Calculated properties

## tetragonal PbAgOF (space group P4/nmm)
SevenNet-0 (machine-learned potential) results
cell volume per atom: 16.3 Å³ per atom

## orthorhombic ordered Ge0.25Si0.75O2 (space group Cmmm), ε_biax = +3% in the (001) plane, all other strains zero
PBEsol results
remark: doubtful
E(ε) − E(0): 22.02 meV/atom

## Al2B2N3Sb (space group Amm2), at 4 GPa
r2SCAN results
electronic DOS in a window of about ±0.2 eV centered on the Fermi energy: 0.158 states/eV per atom

## Mo6Co7 (space group R-3m), -0.8% biaxial strain in the (0001) plane
PBEsol results
electronic DOS in a window of about ±0.4 eV centered on the Fermi energy: 1.171 states/eV per atom
electron spin polarization in an energy window around EF: -4.15 %
maximum local spin moment: 0.846 μB
E(ε) − E(0): 3.205 meV/atom
average of the two in-plane principal stresses (tension taken as positive): -4.877 GPa